Formula & Space group & Functional & Result \\
\hline
rhombohedral TiV$_3$O$_6$ & #146 & DFT (r2SCAN) & mean atomic volume 10.1 Å³ per atom \\
FeTi2O5 & Cmcm & HSE06 (on a learned potential's structures, which DFT didn't relax again where its forces were small, with any size correction from that potential's own relaxations, and in HSE06's lattice) & E$_m$ (Cu_i, lowest-barrier path, HSE06) 0.942 eV \\